DFT results

## Re2S3Se, sheet
LDA+SOC results
D(E) averaged from about 0.2 eV below to about 0.2 eV above EF: 0.249 states/eV per atom

## Be in P63/mmc
r2SCAN results
D(E) averaged from about 0.2 eV below to about 0.2 eV above EF: 0.058 states/eV per atom

## hexagonal ReTe₄W in P-6m2
PBE results
D(E) averaged from about 0.2 eV below to about 0.2 eV above EF: 0.566 states/eV per atom

## trigonal Al₂GaInSe₆ in P-3m1, +3% biaxial strain parallel to (10-10), zero out-of-plane strain
PBE+D3(BJ) results
D(E) averaged from about 0.2 eV below to about 0.2 eV above EF: 0.422 states/eV per atom
energy difference ΔE with respect to the unstrained lattice: 10.91 meV/atom
mean in-plane normal stress in the tension-positive convention: 2.313 GPa

## cubic AlMo₆Pt in Pm-3
PBE results
remark: doubtful
D(E) averaged from about 0.2 eV below to about 0.2 eV above EF: 0.623 states/eV per atom

## tetragonal CuO₂Sr
r2SCAN results
D(E) averaged from about 0.2 eV below to about 0.2 eV above EF: 0.171 states/eV per atom
Fermi velocity averaged over the Fermi surface: 6.974 10⁵ m/s

## tetragonal FeO₆RuSr₂ in P4/mmm, uniaxial [110] strain of +1.5%
rSCAN results
D(E) averaged from about 0.2 eV below to about 0.2 eV above EF: 0.179 states/eV per atom
DOS spin polarization near EF: -27.86 %
maximum atom-resolved spin moment: 3.607 μ_B

## monoclinic AgCuO₂ in C2/m
r2SCAN results
D(E) averaged from about 0.2 eV below to about 0.2 eV above EF: 0.251 states/eV per atom
Fermi velocity averaged over the Fermi surface: 1.840 10⁵ m/s

## trigonal Al₃CuPt in P3m1, under biaxial strain of +2% in the (0001) plane
PBE results
D(E) averaged from about 0.2 eV below to about 0.2 eV above EF: 0.190 states/eV per atom
mean in-plane normal stress in the tension-positive convention: 4.882 GPa

## hcp Cu in P6₃/mmc
PBEsol results
D(E) averaged from about 0.2 eV below to about 0.2 eV above EF: 0.324 states/eV per atom
Fermi velocity averaged over the Fermi surface: 9.931 10⁵ m/s

## rhombohedral In₂NSb in R3m, lattice fixed to that of In₂NAs
LAK results
D(E) averaged from about 0.2 eV below to about 0.2 eV above EF: 0.292 states/eV per atom
Fermi velocity averaged over the Fermi surface: 4.311 10⁵ m/s

## rhombohedral In₂SSeTe in R3m, lattice fixed to that of Sb₂SSeTe
PBE+D3(BJ) results
D(E) averaged from about 0.2 eV below to about 0.2 eV above EF: 0.209 states/eV per atom

## CuCdGaO3 in P3m1, at 12 GPa
PBEsol results
remark: doubtful: the average over energy may be far from the value at the Fermi level itself, and can even change the other way
D(E) averaged from about 0.2 eV below to about 0.2 eV above EF: 0.601 states/eV per atom

## TiSi2 in Fm-3m
PBEsol results
D(E) averaged from about 0.2 eV below to about 0.2 eV above EF: 1.080 states/eV per atom
Fermi velocity averaged over the Fermi surface: 3.392 10⁵ m/s
DOS spin polarization near EF: 9.48 %
energy relative to the Fddd phase: 760.2 meV/atom

## CuPt-type AsGa₂Sb
PBEsol results
D(E) averaged from about 0.2 eV below to about 0.2 eV above EF: 0.035 states/eV per atom

## WMo3N4 in C2/m, -2.4% biaxial strain in the (100) plane
r2SCAN results
remark: doubtful: the cell may not be fully relaxed
D(E) averaged from about 0.2 eV below to about 0.2 eV above EF: 0.460 states/eV per atom